Computed values

Q: What does WC give for ScZrRuCo [No. 216]?
A: The density of states within about 0.2 eV of the Fermi energy is 0.511 states/eV per atom and the Fermi velocity averaged over the Fermi surface is 3.464 10⁵ m/s.

Q: What does TPSS give for ordered PdIn0.5Al0.5 [No. 123]?
A: The density of states within about 0.2 eV of the Fermi energy is 0.326 states/eV per atom.

Task: estimate the PBEsol result for CaLaAl2Si2 [No. 164].
Answer: density of states within about 0.2 eV of the Fermi energy 0.442 states/eV per atom, polycrystalline shear modulus in the Voigt-Reuss-Hill approximation 49.43 GPa, Young's modulus (Voigt–Reuss–Hill average) 119.4 GPa, single-crystal elastic constant C11 166.4 GPa, single-crystal elastic constant C12 56.52 GPa and single-crystal elastic constant C13 35.57 GPa

Q: What does OFR2 give for SrNiAuAg [No. 160]?
A: The density of states within about 0.2 eV of the Fermi energy is 0.517 states/eV per atom and the Fermi velocity averaged over the Fermi surface is 5.298 10⁵ m/s.

Q: What does r²SCAN give for ordered Ga0.5Al0.5AsSb2 [No. 8]?
A: The density of states within about 0.2 eV of the Fermi energy is 0.193 states/eV per atom.

Task: estimate the rev-vdW-DF2 result for V3S2 [No. 139] (using the Ta3S2 cell parameters).
Answer: density of states within about 0.2 eV of the Fermi energy 0.916 states/eV per atom

Task: estimate the vdW-DF2 result for MgTi2C [No. 160].
Answer: density of states within about 0.2 eV of the Fermi energy 0.747 states/eV per atom and Fermi velocity averaged over the Fermi surface 2.622 10⁵ m/s

Task: estimate the SCAN result for Ge3C [No. 156].
Answer: density of states within about 0.2 eV of the Fermi energy 0.149 states/eV per atom

Q: What does TPSS give for Mg3Zn2Ag3 [No. 189]?
A: The density of states within about 0.2 eV of the Fermi energy is 0.314 states/eV per atom.

Q: What does LDA give for Pd5SiAs [No. 123]?
A: The density of states within about 0.2 eV of the Fermi energy is 0.426 states/eV per atom.

Task: estimate the r²SCAN result for TaV3C2N2 [No. 156].
Answer: density of states within about 0.2 eV of the Fermi energy 0.710 states/eV per atom

Q: What does vdW-DF-C09 give for LaIrIn3 [No. 107]?
A: The density of states within about 0.2 eV of the Fermi energy is 0.560 states/eV per atom.